| formula | theory | bulk modulus [GPa] | expt. |
|---|---|---|---|
| sellaite (F2Mg) | revPBE+D3 | 93 | bulk modulus = 101.6 GPa (rutile, isothermal, ultrasonic) |